Task: estimate the BLYP+D3(BJ) result for a V_P⁰ center (site 2 of 2) in ordered Ga0.5Al0.5P0.75Sb0.25 [No. 38] (supercell size: 32 atoms).
Answer: theoretical energy gap between occupied and unoccupied states 0.000 eV

Task: estimate the HSE result for Bi substituting for Te (site 2 of 7) in CdHg6Te7 [Cm] (1 in 21).
Answer: theoretical energy gap between occupied and unoccupied states 0.000 eV

Q: What does GGA-PBEsol give for a V_Te⁰ center (site 1 of 3) in ordered Mg0.5Zn0.5S0.625Te0.375 [No. 156] (supercell size: 64 atoms)?
A: The theoretical energy gap between occupied and unoccupied states is 0.074 eV.

Q: What does r2SCAN50 give for a neutral Ti vacancy in MgLu2TiO6 [P21/c] (40-atom cell)?
A: The theoretical energy gap between occupied and unoccupied states is 4.969 eV, the total spin moment per cell is 4 Bohr magnetons and the maximum local spin moment is 0.846 Bohr magnetons.